Computed values

When a neutral Hf-site vacancy in rock salt hafnium nitride (#225) (32-atom cell, N-rich growth conditions) is calculated with PBE+rVV10L (remark: doubtful: it includes the strain energy of another functional's geometry), the formation energy is -1.48 eV.
We ran PW91 on the (0001) surface of Re2Cr (P-3m1) (13.1 Å film) (remark: doubtful: it includes the strain energy of another functional's geometry) and found that its surface energy σ is 2.18 J m-2.
We ran DFT-PBE on ordered BiSb0.5As1.5 (#8) and found that its mean Sb–neighbor distance (6 nearest neighbors) is 3.138 Å and its mean Bi–neighbor distance (6 nearest neighbors) is 3.180 Å.
We ran DFT-r2SCAN on Pd7Ga3(010) (#12) (t_film = 6.2 Å) and found that its electron work function is 4.65 eV.
We ran SevenNet-l3i5+D3(BJ) (machine-learned potential) on Li2TaNbO6 (R-3) and found that its elastic constant C44 is 90.77 GPa, its Poisson's ratio (Voigt–Reuss–Hill average) is 0.257, its longitudinal wave speed cL in a polycrystal is 6.527 km/s, its transverse elastic wave velocity in the polycrystal is 3.734 km/s and its elastic Debye temperature θD is 559.1 K.
We ran DFT-r2SCAN on a Pb-for-Sn substitution in ordered Si0.5Sn0.5 (#187) (12.5% Pb doping) and found that its lattice constant a is 4.247 Å, its cell length c is 7.018 Å, its doped-site bond distance d_avg, averaged over the 4 nearest neighbours is 2.711 Å and its relative change in volume per atom is 1.045 %.
We ran DFT-HSE06 on a sheet of GeCrTe3 and found that its electron affinity χ is 4.14 eV.
We ran DFT-PBEsol on a Ga-for-Si substitution (site 4 of 5) in ordered Sn0.375Si0.625 (#156) (1-in-20 replacement) and found that its lattice constant a is 4.067 Å, its cell length c is 13.86 Å, its doped-site bond distance d_avg, averaged over the 4 nearest neighbours is 2.501 Å and its relative change in volume per atom is 0.266 %.
We ran PBE+D3(BJ) on Li4H4SeSO10 (#1) and found that its formation enthalpy is -1.55 eV per atom.
We ran DFT (LDA) on ZnCd2F2Br4 (#139) and found that its formation enthalpy is -1.32 eV per atom.
When a sheet of TiMoTe3Se is calculated with DFT (LDA) (remark: doubtful: it includes the strain energy of another functional's geometry), the formation enthalpy is -0.43 eV per atom.
When a Se-for-C substitution in Hf4C3N (#221) (1-in-12 replacement) is calculated with DFT-PBEsol, the DOS near EF (about ±0.4 eV) is 0.192 states/eV per atom.
We ran DFT-PBEsol on ThRhAl (#189) and found that its V/N is 20.0 Å3/atom.
When a B-for-C substitution (next to 6 W) in W2MoC3 (#187) (1-in-12 replacement) is calculated with DFT-r2SCAN, the lattice constant a is 2.922 Å, the cell length c is 8.527 Å, the doped-site bond distance d_avg, averaged over the 6 nearest neighbours is 2.220 Å and the relative change in volume per atom is 0.704 %.
We ran DFT-PBEsol on Sn substituting for Bi in NiAs-type PtBi (P63/mmc) (25% Sn) and found that its DOS near EF (about ±0.4 eV) is 0.434 states/eV per atom.
We ran r2SCAN+D4 on MgCd2Zn3O6(10-10) (#157) (t_film = 15.3 Å) (remark: doubtful: it includes the strain energy of another functional's geometry) and found that its surface energy σ is 1.06 J m-2.